When Gd7Pd3 in P63mc is calculated with r²SCAN, the maximum local magnetic moment is 7.32 Bohr magnetons, the μ_0M_s is 2.32 T, the absolute DOS spin polarization at EF is 20 % and the energy gain of the FM state over the most stable alternative spin configuration is 14 meV per magnetic atom.
When hafnium molybdenum oxide (HfMo2O8) in P-3m1 is calculated with r²SCAN+D4, the mass per unit volume is 4.71 g/cc.
We ran r²SCAN+rVV10 on silver mercury tin telluride (Ag2HgSnTe4) in I-4 and found that its ΔEf is -0.14 eV/atom.
When L12 Ir3Sc is calculated with GGA-PBE, the bulk modulus is 246 GPa.
We ran r²SCAN+U on sodium iron chromium oxide (NaFeCrO5) in C2/c and found that its mass per unit volume is 3.57 g/cc and its formation energy with respect to competing phases is 41 meV atom⁻¹.
When Ta5Ge3B in P63/mcm (treated as non-magnetic) is calculated with GGA-PBE, the bulk modulus is 202 GPa.
We ran r²SCAN+rVV10 on MnSiP2 in I-42d and found that its maximum local magnetic moment is 3.91 Bohr magnetons, its μ_0M_s is 0.00 T and its energy gain of the FM state over the most stable alternative spin configuration is -212 meV per magnetic atom.
We ran r²SCAN on ordered Mg0.5Hg0.5O in R-3m and found that its average volume per atom is 13.3 Å³/atom.